Zr2CuSb3 (P-4m2, no. 115), Si_Sb (5-fold site), 8.33% Si substitution by PBEsol → density of states within about 0.4 eV of the Fermi level 0.575 states/eV per atom
ordered In0.625Ga0.25Al0.125P (Pm, no. 6) by PET-OMAD-S (machine-learned potential) → bulk modulus 69 GPa
PdNiSeTe (P3m1), (11-20) surface, 7.9 Å film by LDA (remark: doubtful: it includes the strain energy of another functional's geometry) → surface energy 0.67 J/m²
MnGa, (110) film, about 9 Å thick ({100} on the underlying cubic axes), with Al for the outermost Ga by LDA → density of states within about 0.2 eV of the Fermi level 0.678 states/eV per atom, spin polarisation near the Fermi level -7.35 %, largest spin moment on one atom 2.306 μB
Sn2TiS6 (C2/m, no. 12), free-standing 2D crystal, 2L by PBE+D3(BJ) → cleavage energy 0.37 J/m²
SrB6 (Pm-3m), (110) surface, 5.9 Å film by SCAN → work function 4.91 eV [observed: SrB6 (Pm-3m): work function 2.67 eV (Richardson constant 0.14 A/cm2K2)]
low cristobalite (SiO2), (001) face, film thickness 7.1 Å by HSE06@PBE → calculated band gap 5.43 eV [observed: bulk SiO2 (phase not stated): band gap 9.0 eV (indirect)]
W3GeSi5 (Fmm2, no. 42) by r2SCAN → lattice constant a 4.571 Å, lattice constant b 13.71 Å, lattice constant c 7.863 Å
α-NaFeO2-type HfSrN2(11-20) surface (R-3m, no. 166), film thickness 4.9 Å by LDA → electron affinity 2.75 eV
AgAu4 (C2/m, no. 12) by PBEsol → volume 17.1 Å³ per atom
MoTiN2 (P3m1, no. 156) by PBEsol → lattice constant a 2.843 Å, lattice constant c 11.02 Å
ordered Ge0.4Si0.6 (C2/m, no. 12) by PET-OMAD-S (machine-learned potential) → energy of formation 0.01 eV per atom
AlAs, (110) thin film, t ≈ 10 Å, outermost As atoms replaced with Sb by rSCAN → electron affinity 4.49 eV
PdCo(10-10) surface (R-3m, no. 166), film thickness 5.4 Å by r2SCAN+rVV10 (remark: doubtful: it includes the strain energy of another functional's geometry) → surface energy 2.02 J/m²
AlCuLi2As2 (R3m, no. 160) by PBE → density of states within about 0.2 eV of the Fermi level 0.049 states/eV per atom
Al2LaGe2 (P-3m1, no. 164) by PBEsol (remark: doubtful: it includes the strain energy of another functional's geometry) → energy of formation -0.49 eV per atom
Ru3TiSc2 (P-3m1, no. 164) by PBE (remark: doubtful: it includes the strain energy of another functional's geometry) → energy of mixing from ScRu and TiRu in the Pm-3m structure 1.259 meV/atom
lautite (CuAsS) (Pnma, no. 62), (001) face, film thickness 10.9 Å by LDA → density of states within about 0.2 eV of the Fermi level 0.425 states/eV per atom
TaZrC2(11-20) surface (R-3m, no. 166), film thickness 9.6 Å by PBE (remark: doubtful: it includes the strain energy of another functional's geometry) → surface energy 3.35 J/m²
LuF3(11-20) surface (P-3m1, no. 164), film thickness 7.7 Å by HSE06@PBE → calculated smallest direct gap 9.383 eV
Mo5W2(100) surface (C2/m, no. 12), film thickness 14.0 Å by EAM (force field) → surface energy 3.17 J/m²
AlInScAs3 (P3m1, no. 156), In_i⁰, 24-atom simulation cell, with respect to the elemental phases by PBEsol → defect formation energy 1.33 eV
Nb2YLaO8 (C2, no. 5) by PBE (remark: doubtful: it includes the strain energy of another functional's geometry) → energy of formation -3.12 eV per atom
MoW2S4Se2 (Cm, no. 8), free-standing 2D crystal, 2L by LDA (remark: doubtful) → ionization potential 5.49 eV